| Compound | Symmetry | Case | experiment | Method | Remark | Formation energy from the elements [eV per atom] |
|---|---|---|---|---|---|---|
| Al3GaN2P2 | Pm, monoclinic | - | - | SCAN | doubtful: it includes the strain energy of another functional's geometry | -0.7 |
| BiSbTe3 | R3m | sheet, 1 layer | - | PBE+D3 | doubtful: it includes the strain energy of another functional's geometry | -0.1 |
| AgAl2CuS4 | I-4, tetragonal | - | - | DFT-LDA | - | -0.9 |
| monoclinic zirconium(IV) oxide | - | - | formation enthalpy = -258.2 kcal/mol, or -3.732 eV/atom (baddeleyite) | GGA-PBEsol | - | -3.6 |
| AlGaMnSe4 | R3m, rhombohedral | - | - | MACE-MPA-0 (machine-learned potential) | doubtful: it includes the strain energy of another functional's geometry | -0.5 |
| ordered CuSe0.5S1.5 | Pm, monoclinic | - | - | GGA-PBE | - | -0.1 |
| indium(II) sulfide | P6_3/mmc, hexagonal | 2D sheet, 1 ML | - | PET-OMAD-S (machine-learned potential) | doubtful: it includes the strain energy of another functional's geometry | -0.5 |
| BiNiP | Pca2_1, orthorhombic | - | - | PET-OMat-S (machine-learned potential) | - | -0.1 |
| AgBr6InRb2 | Fm-3m, cubic | - | - | GGA-PBEsol | - | -1.2 |
| B2O12Rb3Ta3 | P-62m, hexagonal | - | - | SevenNet-l3i5+D3(BJ) (machine-learned potential) | - | -2.7 |
| Hf4NbRe4Ta3 | P2/m, monoclinic | - | - | TPSS | doubtful: it includes the strain energy of another functional's geometry | -0.3 |
| As2BaCu2 | I4/mmm, tetragonal | - | - | GGA-PBEsol | - | -0.5 |